Computed values

- monoclinic Cr2B (dichromium boride) (C2/m, no. 12): r²SCAN per-atom electron population of the occupied Cr(3d) states 5.1, occupied Cr 3d band center relative to the Fermi level -2.53 eV, per-atom electron population of the occupied B(2p) states 2.6, occupied B 2p band center relative to the Fermi level -4.63 eV